transition-state theory on HSE06-D3(BJ)//r2SCAN+rVV10 (no better than guessing on published processes) predicts that the initial uptake of MoCl5 after the inhibitor acetic acid (100 Pa; a layer with a one-molecule gap in each cell wherever it stays) on amorphous Si3N4 (4.3 NH2 and 4.3 NH per nm²) relative to amorphous SiO2 (4.1 OH per nm²) (precursor gas at 10 Pa) (remark: r2SCAN+rVV10 missed its lab check on sticking probabilities; first steps on ideal surfaces, not a film's selectivity; one patch of a glass that a learned potential made; the slab has a lower form; this approach missed its lab check on selectivity; uptake on Si3N4 is rough) has a log10 of the ratio of the uptake rate on Si3N4 to that on SiO2 at 250 °C of 5.9.